## α-MnAs (10-10) surface (space group P63/mmc)
DFT-r2SCAN results
workfunction: 4.86 eV

## Nb2Te2Se (10-1) surface (space group P21/m)
r2SCAN+rVV10 results
workfunction: 4.68 eV

## Cu2ZnGeTeS3 (space group P1)
r2SCAN+rVV10 results
ρ_calc: 5.02 g/cm^3
energy relative to competing phases: 48 meV atom⁻¹
cohesive energy (E_coh): 3.66 eV atom⁻¹

## Ti2TaSi2 (211) surface (space group P4/mbm)
DFT-r2SCAN results
non-dissociative H2O adsorption energy with the r2SCAN functional: -1.29 eV

## ZnAl2 (space group P-3m1)
r2SCAN, from the Fermi surface results
mean plasma frequency: 11.09 eV

## BaMg11Al (041) surface (space group C2/m)
DFT-r2SCAN results
workfunction: 3.60 eV

## antiperovskite Co3ZnN (100) surface
DFT-r2SCAN results
meta-GGA (r2SCAN) adsorption energy for *H: -0.58 eV
meta-GGA (r2SCAN) adsorption energy for *S: -2.48 eV
E_ads(H) − E_ads(S) (r2SCAN): 1.90 eV

## LiSc(CN2)2 (space group Pbcn)
r2SCAN+rVV10 results
net magnetic moment μ: 0.00 μB/atom